Computed values

[hybrid DFT (HSE06)] gold silver antimonide Au5AgSb [P4/mmm], -4.5% biaxial strain in the (100) plane, other dimensions held: theoretical band gap = 0.00 eV
[r2SCAN+rVV10] Sr-Ca-Pt-Al compound SrCaPt2Al6 [Amm2]: theoretical band gap = 0.00 eV